Relaxed structures from a DFT study of Pt on Ge's site at the 90° Shockley partial in Ge (Fd-3m)

They can include metastable forms and reference structures, such as a clean host or a free molecule. Learned potentials proposed many of the starting structures, and made any amorphous part.

The defect in the dipole's cell (Ge575Pt), relaxed in r2SCAN:
576
Lattice="19.6666 -19.7399 -0.006 21.9507 19.7399 -0.0039 0 0 16.0607" pbc="T T T"
Ge 17.181 -13.561 0.046
Ge 24.105 -13.554 0.04
Ge 19.493 -12.738 0.036
Ge 26.371 -12.683 0.03
Ge 12.453 -10.287 0.033
Ge 19.46 -10.277 -0.005
Ge 14.792 -9.45 -0.002
Ge 10.131 -6.04 0.05
Ge 32.07 6.033 0.043
Ge 34.403 6.945 0.046
Ge 27.417 9.449 -0.002
Ge 29.754 10.288 0.031
Ge 15.83 12.708 0.023
Ge 22.711 12.743 0.035
Ge 18.099 13.571 0.035
Ge 25.024 13.563 0.045
Ge 21.935 -16.854 0.097
Ge 17.281 -16.023 0.085
Ge 7.8 -6.946 0.054
Ge 10.119 -3.517 0.072
Ge 33.169 -2.998 0.106
Ge 5.274 -2.869 0.113
Ge 36.922 2.877 0.094
Ge 9.039 3.033 0.117
Ge 32.066 3.501 0.057
Ge 4.538 3.731 0.1
Ge 17.997 16.024 0.088
Ge 24.919 16.026 0.089
Ge 20.267 16.866 0.092
Ge 39.59 -0.415 0.165
Ge 2.579 0.423 0.195
Ge 37.215 0.411 0.213
Ge 4.936 -0.408 0.266
Ge 32.653 -0.627 0.507
Ge 9.486 0.654 0.55
Ge 30.287 -0.649 1.52
Ge 11.864 0.671 1.494
Ge 16.448 -0.411 1.767
Ge 18.81 0.414 1.831
Ge 25.714 0.425 1.812
Ge 29.775 -10.218 1.94
Ge 32.085 -7.069 1.929
Ge 25.225 -6.988 1.947
Ge 20.661 -6.162 1.948
Ge 27.524 -6.18 1.928
Ge 20.77 -3.7 1.909
Ge 27.584 -3.743 1.888
Ge 13.729 -3.627 1.9
Ge 29.897 -3.034 1.889
Ge 16.132 -2.861 1.896
Ge 23.1 -2.859 1.902
Ge 23.372 -0.406 1.852
Ge 19.101 2.866 1.891
Ge 26.067 2.868 1.904
Ge 12.307 3.053 1.866
Ge 28.478 3.604 1.891
Ge 21.435 3.707 1.903
Ge 14.62 3.76 1.879
Ge 14.677 6.2 1.92
Ge 21.544 6.169 1.944
Ge 16.98 7 1.942
Ge 10.12 7.107 1.939
Ge 12.429 10.251 1.937
Ge 20.66 -13.562 2.05
Ge 15.994 -12.744 2.047
Ge 22.953 -12.731 2.041
Ge 15.97 -10.271 2.01
Ge 22.915 -10.275 1.997
Ge 18.299 -9.453 1.997
Ge 11.287 -9.425 2.042
Ge 25.205 -9.432 1.986
Ge 18.332 -6.988 1.956
Ge 11.303 -6.913 2.044
Ge 34.36 -6.236 2.033
Ge 13.662 -6.113 1.96
Ge 28.548 6.1 1.953
Ge 7.849 6.262 2.049
Ge 30.902 6.913 2.037
Ge 23.875 6.992 1.953
Ge 16.999 9.446 1.98
Ge 30.919 9.426 2.039
Ge 23.908 9.458 1.995
Ge 19.291 10.285 1.994
Ge 26.238 10.275 2.009
Ge 19.251 12.741 2.036
Ge 26.214 12.75 2.047
Ge 21.544 13.57 2.047
Ge 18.474 -16.849 2.099
Ge 20.766 -16.019 2.095
Ge 13.669 -13.586 2.063
Ge 6.587 -6.146 2.067
Ge 34.301 -3.805 2.092
Ge 6.507 -3.67 2.106
Ge 36.523 -2.881 2.102
Ge 8.825 -2.767 2.119
Ge 33.377 2.78 2.1
Ge 5.687 2.898 2.118
Ge 35.697 3.68 2.091
Ge 7.908 3.829 2.112
Ge 21.435 16.028 2.092
Ge 23.727 16.855 2.103
Ge 1.456 -0.421 2.189
Ge 40.716 0.424 2.169
Ge 36.142 -0.432 2.268
Ge 6.048 0.446 2.296
Ge 33.759 0.336 2.428
Ge 8.428 -0.323 2.485
Ge 12.93 -0.307 3.578
Ge 29.257 0.319 3.599
Ge 26.864 -0.416 3.774
Ge 15.331 0.43 3.753
Ge 28.629 -7.024 3.935
Ge 30.945 -6.325 3.933
Ge 24.113 -6.145 3.95
Ge 30.953 -3.927 3.907
Ge 17.279 -3.696 3.912
Ge 24.217 -3.687 3.911
Ge 19.638 -2.873 3.912
Ge 26.534 -2.864 3.889
Ge 12.559 -2.758 3.9
Ge 19.916 -0.418 3.854
Ge 22.262 0.429 3.861
Ge 29.643 2.766 3.904
Ge 15.67 2.878 3.88
Ge 22.561 2.882 3.911
Ge 17.991 3.696 3.904
Ge 24.921 3.708 3.916
Ge 11.256 3.937 3.898
Ge 18.093 6.156 3.945
Ge 11.261 6.339 3.935
Ge 13.574 7.045 3.931
Ge 13.577 9.466 3.949
Ge 26.37 -12.688 4.046
Ge 12.455 -10.282 4.048
Ge 19.462 -10.273 4.01
Ge 26.338 -10.254 3.997
Ge 14.794 -9.447 4.013
Ge 21.773 -9.445 3.999
Ge 28.627 -9.442 3.951
Ge 14.824 -6.963 3.973
Ge 21.804 -6.985 3.96
Ge 17.177 -6.163 3.958
Ge 25.028 6.172 3.96
Ge 20.404 6.992 3.957
Ge 27.384 6.961 3.967
Ge 27.416 9.449 4.01
Ge 20.434 9.453 3.997
Ge 15.87 10.268 3.993
Ge 22.746 10.279 4.008
Ge 29.753 10.288 4.045
Ge 15.838 12.701 4.039
Ge 22.711 12.742 4.049
Ge 21.933 -16.855 4.11
Ge 17.288 -16.018 4.1
Ge 17.185 -13.557 4.06
Ge 24.103 -13.558 4.055
Ge 19.496 -12.735 4.051
Ge 7.799 -6.946 4.069
Ge 10.131 -6.04 4.064
Ge 10.119 -3.516 4.087
Ge 33.171 -3.018 4.112
Ge 5.274 -2.869 4.126
Ge 36.932 2.88 4.11
Ge 9.038 3.033 4.132
Ge 32.086 3.524 4.074
Ge 4.536 3.729 4.114
Ge 32.076 6.047 4.057
Ge 34.408 6.953 4.061
Ge 18.105 13.57 4.05
Ge 25.024 13.561 4.061
Ge 18.008 16.023 4.102
Ge 24.92 16.025 4.104
Ge 20.276 16.866 4.11
Ge 39.62 -0.413 4.192
Ge 2.576 0.422 4.203
Ge 37.265 0.419 4.247
Ge 4.933 -0.409 4.276
Ge 32.719 -0.637 4.515
Ge 9.484 0.654 4.564
Ge 30.353 -0.658 5.502
Ge 11.86 0.671 5.509
Ge 16.449 -0.411 5.79
Ge 25.754 0.424 5.803
Ge 27.53 -6.181 5.938
Ge 20.775 -3.698 5.923
Ge 27.592 -3.742 5.901
Ge 13.729 -3.625 5.917
Ge 29.906 -3.035 5.886
Ge 16.133 -2.86 5.913
Ge 23.108 -2.856 5.915
Ge 23.396 -0.404 5.855
Ge 18.812 0.415 5.86
Ge 19.1 2.868 5.912
Ge 26.076 2.873 5.914
Ge 12.305 3.054 5.881
Ge 28.477 3.643 5.917
Ge 21.435 3.707 5.926
Ge 14.617 3.764 5.896
Ge 14.674 6.207 5.939
Ge 15.972 -10.269 6.025
Ge 22.918 -10.273 6.011
Ge 29.775 -10.222 5.955
Ge 18.301 -9.451 6.012
Ge 25.208 -9.43 6
Ge 32.09 -7.087 5.951
Ge 18.334 -6.986 5.971
Ge 25.23 -6.985 5.961
Ge 20.664 -6.16 5.962
Ge 34.363 -6.247 6.046
Ge 13.663 -6.111 5.976
Ge 28.546 6.124 5.974
Ge 21.544 6.169 5.963
Ge 16.98 6.998 5.957
Ge 23.876 6.993 5.975
Ge 10.119 7.104 5.955
Ge 17 9.442 5.996
Ge 23.908 9.459 6.014
Ge 12.432 10.24 5.96
Ge 19.291 10.284 6.009
Ge 26.24 10.267 6.027
Ge 18.481 -16.846 6.115
Ge 20.771 -16.016 6.11
Ge 13.673 -13.583 6.077
Ge 20.664 -13.559 6.065
Ge 15.997 -12.742 6.062
Ge 22.956 -12.729 6.056
Ge 11.289 -9.42 6.057
Ge 11.304 -6.91 6.06
Ge 6.586 -6.146 6.082
Ge 34.308 -3.816 6.101
Ge 6.505 -3.669 6.121
Ge 36.528 -2.884 6.112
Ge 8.824 -2.766 6.134
Ge 33.386 2.778 6.114
Ge 5.684 2.897 6.133
Ge 35.704 3.682 6.105
Ge 7.906 3.827 6.127
Ge 7.848 6.258 6.065
Ge 30.906 6.922 6.053
Ge 30.921 9.431 6.054
Ge 19.253 12.74 6.052
Ge 26.214 12.745 6.065
Ge 21.547 13.568 6.063
Ge 21.441 16.026 6.108
Ge 23.731 16.855 6.119
Ge 1.473 -0.42 6.207
Ge 40.744 0.43 6.19
Ge 36.166 -0.431 6.28
Ge 6.041 0.444 6.311
Ge 33.787 0.333 6.445
Ge 8.424 -0.323 6.5
Ge 12.925 -0.307 7.593
Ge 29.287 0.332 7.568
Ge 26.894 -0.414 7.774
Ge 15.323 0.431 7.767
Ge 28.633 -7.021 7.949
Ge 30.947 -6.315 7.947
Ge 30.964 -3.915 7.913
Ge 17.285 -3.694 7.927
Ge 24.226 -3.683 7.924
Ge 19.648 -2.871 7.928
Ge 26.546 -2.86 7.902
Ge 12.557 -2.758 7.915
Ge 19.944 -0.418 7.873
Ge 22.308 0.425 7.884
Ge 29.657 2.774 7.909
Ge 15.667 2.878 7.895
Ge 22.573 2.88 7.93
Ge 17.987 3.7 7.921
Ge 24.935 3.699 7.934
Ge 11.255 3.937 7.915
Ge 19.465 -10.271 8.025
Ge 26.339 -10.252 8.012
Ge 14.797 -9.444 8.029
Ge 21.776 -9.442 8.014
Ge 28.629 -9.439 7.965
Ge 14.827 -6.96 7.988
Ge 21.808 -6.982 7.974
Ge 17.181 -6.161 7.974
Ge 24.118 -6.142 7.963
Ge 18.091 6.158 7.962
Ge 25.034 6.166 7.979
Ge 11.259 6.34 7.952
Ge 13.572 7.049 7.954
Ge 20.403 6.995 7.974
Ge 27.389 6.956 7.996
Ge 27.418 9.446 8.035
Ge 13.574 9.471 7.977
Ge 20.434 9.455 8.013
Ge 15.871 10.262 8.008
Ge 22.746 10.281 8.026
Ge 21.934 -16.855 8.128
Ge 17.293 -16.015 8.115
Ge 17.189 -13.554 8.075
Ge 24.104 -13.556 8.071
Ge 19.499 -12.732 8.066
Ge 26.37 -12.686 8.061
Ge 12.458 -10.278 8.063
Ge 7.798 -6.944 8.085
Ge 10.13 -6.039 8.08
Ge 10.117 -3.516 8.102
Ge 33.188 -3.02 8.119
Ge 5.274 -2.869 8.144
Ge 36.94 2.882 8.124
Ge 9.036 3.033 8.147
Ge 32.097 3.532 8.085
Ge 4.537 3.73 8.13
Ge 32.081 6.053 8.07
Ge 34.413 6.958 8.075
Ge 29.754 10.29 8.061
Ge 15.84 12.693 8.052
Ge 22.711 12.744 8.067
Ge 18.105 13.567 8.066
Ge 25.024 13.562 8.077
Ge 18.01 16.02 8.114
Ge 24.92 16.026 8.121
Ge 20.278 16.864 8.122
Ge 39.637 -0.413 8.202
Ge 2.577 0.423 8.227
Ge 4.934 -0.408 8.297
Ge 37.292 0.423 8.255
Ge 32.742 -0.638 8.512
Ge 9.481 0.654 8.58
Ge 30.376 -0.646 9.474
Ge 11.858 0.671 9.525
Ge 16.447 -0.41 9.798
Ge 25.839 0.41 9.846
Ge 20.785 -3.695 9.939
Ge 27.603 -3.736 9.917
Ge 13.729 -3.625 9.931
Ge 29.916 -3.02 9.892
Ge 16.132 -2.86 9.926
Ge 23.123 -2.855 9.933
Ge 23.449 -0.408 9.887
Ge 18.809 0.415 9.864
Ge 19.101 2.868 9.924
Ge 26.092 2.863 9.938
Ge 12.304 3.052 9.896
Ge 28.498 3.601 9.947
Ge 21.435 3.708 9.938
Ge 14.617 3.76 9.911
Ge 15.976 -10.265 10.041
Ge 22.918 -10.272 10.027
Ge 29.773 -10.215 9.973
Ge 18.305 -9.448 10.028
Ge 25.209 -9.427 10.014
Ge 32.075 -7.054 9.982
Ge 18.339 -6.983 9.986
Ge 25.232 -6.982 9.975
Ge 20.671 -6.157 9.978
Ge 27.532 -6.175 9.95
Ge 13.663 -6.111 9.99
Ge 28.56 6.101 10.003
Ge 14.676 6.2 9.953
Ge 21.544 6.17 9.977
Ge 16.978 7.001 9.975
Ge 23.876 6.992 9.989
Ge 10.118 7.109 9.972
Ge 16.999 9.446 10.015
Ge 23.909 9.459 10.029
Ge 12.423 10.264 9.985
Ge 19.291 10.285 10.026
Ge 26.239 10.273 10.044
Ge 18.478 -16.848 10.134
Ge 20.769 -16.017 10.127
Ge 13.679 -13.577 10.091
Ge 20.662 -13.56 10.081
Ge 16.002 -12.738 10.077
Ge 22.955 -12.728 10.072
Ge 11.291 -9.42 10.072
Ge 11.304 -6.909 10.075
Ge 34.365 -6.256 10.057
Ge 6.587 -6.146 10.099
Ge 34.314 -3.834 10.106
Ge 6.506 -3.67 10.138
Ge 36.528 -2.889 10.122
Ge 8.824 -2.766 10.15
Ge 33.4 2.786 10.122
Ge 5.686 2.899 10.149
Ge 35.712 3.689 10.119
Ge 7.907 3.83 10.143
Ge 7.848 6.263 10.081
Ge 30.911 6.923 10.068
Ge 30.921 9.433 10.069
Ge 19.252 12.74 10.069
Ge 26.214 12.749 10.081
Ge 21.545 13.571 10.08
Ge 21.437 16.028 10.126
Ge 23.728 16.856 10.137
Ge 1.464 -0.419 10.231
Ge 40.729 0.427 10.217
Ge 36.19 -0.433 10.274
Ge 6.045 0.446 10.329
Ge 33.832 0.347 10.425
Ge 8.426 -0.323 10.517
Ge 12.927 -0.308 11.607
Ge 29.485 0.264 11.641
Ge 27.006 -0.444 11.831
Ge 15.326 0.429 11.781
Ge 17.283 -3.694 11.939
Ge 24.233 -3.685 11.944
Ge 19.644 -2.872 11.939
Ge 26.561 -2.87 11.929
Ge 12.558 -2.759 11.93
Ge 19.933 -0.418 11.875
Ge 22.29 0.425 11.879
Ge 15.669 2.875 11.909
Ge 22.571 2.879 11.939
Ge 17.989 3.698 11.934
Ge 24.934 3.698 11.947
Ge 11.255 3.937 11.929
Ge 19.464 -10.272 12.041
Ge 26.339 -10.244 12.028
Ge 14.798 -9.443 12.044
Ge 21.776 -9.443 12.03
Ge 28.628 -9.429 11.983
Ge 14.827 -6.959 12.002
Ge 21.81 -6.982 11.991
Ge 28.628 -7.005 11.968
Ge 30.924 -6.258 11.981
Ge 17.18 -6.161 11.987
Ge 24.123 -6.142 11.981
Ge 30.946 -3.831 11.96
Ge 29.716 2.764 11.966
Ge 18.092 6.157 11.977
Ge 25.033 6.165 11.991
Ge 11.26 6.339 11.966
Ge 13.573 7.044 11.964
Ge 20.403 6.995 11.988
Ge 27.39 6.955 12.008
Ge 27.419 9.446 12.046
Ge 13.575 9.466 11.984
Ge 20.434 9.455 12.028
Ge 15.867 10.271 12.028
Ge 22.746 10.281 12.04
Ge 21.935 -16.853 12.143
Ge 17.285 -16.021 12.133
Ge 17.184 -13.559 12.092
Ge 24.105 -13.553 12.086
Ge 19.496 -12.735 12.083
Ge 26.371 -12.681 12.077
Ge 12.461 -10.274 12.079
Ge 7.799 -6.946 12.101
Ge 10.131 -6.04 12.095
Ge 10.118 -3.516 12.118
Ge 33.202 -3.007 12.103
Ge 36.928 2.875 12.144
Ge 32.121 3.553 12.1
Ge 4.538 3.732 12.146
Ge 32.091 6.066 12.083
Ge 34.419 6.964 12.091
Ge 29.755 10.288 12.077
Ge 15.832 12.705 12.076
Ge 22.711 12.744 12.081
Ge 18.101 13.569 12.081
Ge 25.024 13.564 12.093
Ge 18.001 16.021 12.131
Ge 24.919 16.027 12.137
Ge 20.27 16.865 12.142
Ge 5.274 -2.869 12.159
Ge 39.61 -0.415 12.233
Ge 2.58 0.424 12.243
Ge 9.037 3.033 12.162
Ge 4.936 -0.408 12.312
Ge 37.244 0.412 12.289
Ge 32.651 -0.638 12.365
Ge 9.483 0.654 12.595
Ge 11.86 0.671 13.539
Pt 30.528 -0.48 13.658
Ge 16.449 -0.411 13.812
Ge 25.79 0.401 13.824
Ge 13.729 -3.626 13.946
Ge 16.133 -2.861 13.941
Ge 23.111 -2.858 13.943
Ge 23.416 -0.407 13.873
Ge 18.812 0.415 13.876
Ge 19.101 2.867 13.937
Ge 26.09 2.853 13.941
Ge 12.306 3.053 13.911
Ge 21.436 3.706 13.95
Ge 14.619 3.76 13.925
Ge 22.925 -10.263 14.043
Ge 29.772 -10.217 13.985
Ge 18.299 -9.454 14.043
Ge 25.218 -9.411 14.032
Ge 32.076 -7.071 13.974
Ge 18.333 -6.987 14
Ge 25.246 -6.959 13.996
Ge 20.664 -6.161 13.992
Ge 13.663 -6.112 14.005
Ge 27.555 -6.142 13.978
Ge 20.777 -3.699 13.95
Ge 27.646 -3.681 13.956
Ge 29.938 -2.842 13.953
Ge 28.496 3.61 13.959
Ge 28.558 6.104 14.01
Ge 14.677 6.201 13.966
Ge 21.545 6.169 13.99
Ge 16.979 7 13.989
Ge 23.876 6.993 14.001
Ge 10.118 7.106 13.985
Ge 16.998 9.445 14.029
Ge 23.909 9.459 14.042
Ge 12.426 10.249 13.987
Ge 19.29 10.286 14.04
Ge 18.479 -16.846 14.148
Ge 20.771 -16.014 14.142
Ge 13.665 -13.592 14.108
Ge 20.665 -13.556 14.096
Ge 15.991 -12.749 14.093
Ge 22.959 -12.722 14.087
Ge 15.969 -10.273 14.056
Ge 11.29 -9.422 14.088
Ge 11.304 -6.911 14.091
Ge 34.347 -6.23 14.078
Ge 6.587 -6.146 14.113
Ge 34.283 -3.798 14.131
Ge 36.512 -2.891 14.142
Ge 33.361 2.769 14.146
Ge 35.688 3.669 14.137
Ge 7.848 6.262 14.095
Ge 30.911 6.916 14.084
Ge 30.922 9.428 14.086
Ge 26.24 10.272 14.056
Ge 19.25 12.743 14.083
Ge 26.214 12.748 14.094
Ge 21.545 13.569 14.094
Ge 21.436 16.026 14.141
Ge 6.506 -3.67 14.153
Ge 8.825 -2.766 14.165
Ge 1.464 -0.419 14.242
Ge 40.73 0.429 14.229
Ge 5.686 2.898 14.164
Ge 7.908 3.829 14.158
Ge 23.727 16.856 14.151
Ge 36.075 -0.453 14.292
Ge 6.047 0.445 14.344
Ge 33.624 0.298 14.419
Ge 8.428 -0.323 14.532
Ge 12.929 -0.308 15.622
Ge 29.187 0.167 15.601
Ge 15.327 0.429 15.795
Ge 26.508 -2.869 15.942
Ge 12.559 -2.759 15.945
Ge 19.933 -0.419 15.889
Ge 26.809 -0.427 15.862
Ge 22.29 0.425 15.89
Ge 29.637 2.669 15.939
Ge 15.669 2.875 15.924
Ge 17.989 3.697 15.948
Ge 11.257 3.937 15.944
Ge 26.339 -10.246 16.043
Ge 21.77 -9.448 16.045
Ge 28.63 -9.436 15.996
Ge 14.823 -6.964 16.018
Ge 21.799 -6.99 16.005
Ge 28.63 -7.013 15.985
Ge 30.938 -6.298 15.966
Ge 17.177 -6.164 16.003
Ge 24.106 -6.151 15.997
Ge 30.944 -3.881 15.951
Ge 17.282 -3.696 15.955
Ge 24.203 -3.699 15.96
Ge 19.644 -2.873 15.954
Ge 22.571 2.879 15.952
Ge 24.934 3.697 15.952
Ge 18.092 6.156 15.99
Ge 25.033 6.164 16.002
Ge 11.261 6.34 15.98
Ge 13.575 7.044 15.978
Ge 20.403 6.994 16.002
Ge 27.388 6.961 16.017
Ge 13.576 9.465 15.995
Ge 20.434 9.455 16.042
Ge 15.867 10.273 16.039
Ge 22.746 10.281 16.054
